Computed values

PtPdTe3Se [P3m1], sheet, 2 layers | r2SCAN+D3(BJ) | cleavage energy 0.8 J/m^2
Sc4C2F3 [P-3m1, No. 164], 2D slab, 2 monolayers | BEEF-vdW | cleavage energy 0.2 J/m^2
InAlCl6 [C2, No. 5], 2D slab, 3 monolayers | HSE06+D3 | cleavage energy 0.1 J/m^2
Bi2Sb2S3Te3 [P2/m, No. 10], 2D slab, 3 monolayers | HSE06+D3 | cleavage energy 0.2 J/m^2